First-principles data

| crystal | system | theory | remark | result |
|---|---|---|---|---|
| m-zirconia | Ge$_{\mathrm{Zr}}$–V$_{\mathrm{O}}$ complex, charge -1, spin 1/2, on the O site with 3 Zr at a mean 2.09 Å, about C1 symmetry, nucleus: O with 3 Zr at 2.07 to 2.16 Å, 2.93 Å from the atom with the most spin | r²SCAN on HSE06 geometries | in a test radical the isotropic part was over 25% off the all-electron value | isotropic hyperfine interaction with the oxygen-17 nucleus -16.1 MHz; ¹⁷O dipolar hyperfine coupling T (A∥ = a$_{iso}$ + 2T) -2.29 MHz |
| m-hafnium oxide | Sc$_{\mathrm{Hf}}$–W$_{\mathrm{Hf}}$ complex, charge -1, spin 1, about C1 symmetry, nucleus: O with 1 W at 1.99 Å, 1 Hf at 2.03 Å and 1 Sc at 2.17 Å, 1.99 Å from the atom with the most spin | DD-PBE0 on HSE06 geometries | - | isotropic hyperfine interaction with the oxygen-17 nucleus -0.02 MHz; ¹⁷O dipolar hyperfine coupling T (A∥ = a$_{iso}$ + 2T) -2.69 MHz; e²qQ/h for ¹⁷O -2.44 MHz; atomic spin population (Voronoi partitioning) 0.063 electrons |